Calculated properties

We ran DFT-r2SCAN on an O atom (bonded to 2 Ga and 1 Zn; 3.60 Å from the defect) at interstitial H (charge -1; as a hydroxyl; nearest metals Ga at 2.4 Å, Zn at 2.7 Å, Ga at 2.8 Å, Ga at 3.0 Å and Ga at 3.0 Å) in amorphous Ga-Zn oxide (Ga:Zn = 2:1) (remark: such values missed their lab check; a learned potential made the glass; metals trap two of the electrons) and found that its quadrupole coupling C_Q of ¹⁷O is 5.73 MHz and its field-gradient asymmetry η is 0.14.
We ran r2SCAN-D4/SMD//B3LYP-D4 on H3PO4 attack on an InF2(H2O)-OIn(OH)2(H2O) cluster representing In2O3 with In–O bond rupture in aqueous medium (pathway with the entering group first bound to the metal, at 1 M etchant with 3 more explicit waters) (remark: this method missed its lab check; the metal has fewer neighbors than in many solids, so may react far more easily than its film; the metal may hold too few waters; ωB97M-V's barriers on metals are below measured ones; forms with a further bridge, which can be much lower, were left out) and found that its Gibbs energy barrier at 25 °C (largest rise from the reactants or any minimum reached first, even off the path) is 24.3 kJ/mol and its log10 of the Eyring rate per bond in s⁻¹ (25 °C, 1 mol/L of etchant) is 8.5.
We ran transition-state theory on HSE06//r2SCAN+rVV10 with r2SCAN+rVV10's prefactor on a lone S adatom on bare wurtzite ZnO(10-10) (remark: the same calculation in r2SCAN+rVV10 missed its lab check on barriers; assumes that the spin changes freely along the path) and found that its rate per path of hopping in the easiest direction (25 °C) is 1.2e-16 s⁻¹, its rate per path of hopping in the easiest direction (100 °C) is 8.2e-11 s⁻¹, its rate per path of hopping in the easiest direction (250 °C) is 0.00039 s⁻¹ and its rate per path of hopping in the easiest direction (400 °C) is 2.0 s⁻¹.
We ran DFT-r2SCAN on Al/Mo co-doped tetragonal ZrO2 (P42/nmc) with 12.5% Al and 6.25% Mo on the cation sites (unstressed, disorder represented by a single Zr26Al4Mo2O64 quasirandom cell) (remark: the same calculation in r2SCAN+rVV10 missed its lab check; the monoclinic phase is strongly distorted; the tetragonal cell is distorted, and is tetragonal only on average) and found that its energy relative to the monoclinic phase is 1.3 meV per formula unit.
When the reaction Zr(CH3O)(MeCp)* → Zr(CH3O)* + (MeCp)* on Al-terminated D023-ZrAl3(110) is calculated with harmonic transition-state theory on RPBE//rev-vdW-DF2 (remark: DFT didn't follow the whole path; the saddle is mainly another motion than the bond's breaking), the log10 of the forward rate constant in s⁻¹ (200 °C) is -2.7, the log10 of the forward rate constant in s⁻¹ (300 °C) is 0.3, the log10 of the forward rate constant in s⁻¹ (400 °C) is 2.5 and the log10 of the backward rate constant in s⁻¹ (300 °C, per site at unit coverages) is 6.8.
When Si-site Mg in 3C-SiC [#216] (spin-polarized, total moment 3 μB at charge state +1 and 2 μB at charge state 0) is calculated with DD-r2SCAN (remark: such barriers missed their lab check, and real ones can be far lower), the Marcus capture barrier (electron capture at charge +1) is 1.93 eV and the Marcus capture barrier (hole capture at charge 0) is 0.05 eV.
We ran DFT-HSE06 on C on B's site next to Si on B's site in BN [F-43m] (in its lowest form at each charge) (remark: not checked against measurements) and found that its change in formation energy at a hydrostatic volume change of -1.5% (charge 0) is 309 meV, its change in formation energy at a hydrostatic volume change of +1.5% (charge 0) is -302 meV, its change in formation energy at -2% biaxial strain in the (001) plane in the most favourable orientation (charge 0) is 523 meV, its change in formation energy at +2% biaxial strain in the (001) plane in the most favourable orientation (charge 0) is -685 meV, its change in formation energy at -1% strain under uniaxial stress along [110] in the most favourable orientation (charge 0) is 71 meV and its change in formation energy at +1% strain under uniaxial stress along [110] in the most favourable orientation (charge 0) is -280 meV.
We ran PBEsol ΔSCF on r2SCAN+rVV10 geometries on a C atom (bonded to 2 H, C and S) of intact adsorbed BuSH on clean NiSi(010) surface (indexed in Pnma with b as the shortest axis) (adsorption density 0.89 nm⁻²) (remark: not checked against measurements; the thin slab distorts; the surface is metastable, as it has a lower form; at best metastable, as a reacted form is lower) and found that its core-level C 1s binding-energy shift (relative to C bonded to 2 H, C and S in gaseous BuSH, after adding the adsorbate-free surface's work function) is -1.22 eV.
We ran ωB97X-D3(BJ) on the gas-phase ligand exchange Ta((CH3)3CN)(N(CH3)2)3 + Al(CH3)3 → Ta((CH3)3CN)(N(CH3)2)2(CH3) + Al(N(CH3)2)(CH3)2 and found that its Ta-N distance (reacting bond in the first reactant) is 2.00 Å, its Ta-N Mayer bond order (reacting bond in the first reactant) is 1.06, its Hirshfeld charge on the Ta in the first reactant is 0.67 e, its Al-C distance (reacting bond in the second reactant) is 1.96 Å, its Al-C Mayer bond order (reacting bond in the second reactant) is 1.05 and its Hirshfeld charge on the Al in the second reactant is 0.59 e.
When As-site Br in CuAu-ordered Ga0.5Al0.5As [#115] (ordered alloy) is calculated with DFT-HSE06, the distance from the Br atom to its nearest neighbour, Al (charge +2) is 2.63 Å, the displacement of the Br atom from the lattice site (charge +2) is 0.08 Å, the distance from the Br atom to its nearest neighbour, Al (charge 0) is 2.55 Å and the displacement of the Br atom from the lattice site (charge 0) is 0.11 Å.
We ran DFT-r2SCAN on an O atom (bonded to 2 In and 2 Zn; 2.76 Å from the defect) at an O vacancy (charge +2; the missing O was bonded to 2 In and 2 Zn; nearest metals Zn at 2.2 Å, Zn at 2.7 Å, In at 2.8 Å, In at 3.0 Å and Zn at 3.1 Å) in amorphous In-Zn oxide (In:Zn = 1:2) (remark: such values missed their lab check; a learned potential made the glass) and found that its quadrupole coupling C_Q of ¹⁷O is -1.69 MHz and its field-gradient asymmetry η is 0.48.
When the homogeneous gas-phase protolytic reaction between Ga(CH3)F2 and HF producing GaF3 and CH4 is calculated with ωB97M-V//ωB97X-D3(BJ), the Eckart tunneling factor at the highest transition state (100 °C) is 2.6, the Eckart tunneling factor at the highest transition state (200 °C) is 1.8, the Eckart tunneling factor at the highest transition state (300 °C) is 1.5 and the Eckart tunneling factor at the highest transition state (400 °C) is 1.3.